* amorphous HfO2 surface at a coverage of 6.7 OH per nm², surface Hf atom (bonded to 6 O, and to I of the adsorbate; 3.1 Å below the adsorbate-free surface's top heavy atom) beside intact adsorbed SiI4, θ = 0.84 nm⁻²: r²SCAN on r²SCAN+rVV10 geometries (remark: one small patch, and a learned potential made the glass; at best metastable, as a reacted form is lower) ground-state Bader charge of Hf 2.63 e, Bader atomic charge q(Hf) in the core-hole final state, hole charge counted 2.73 e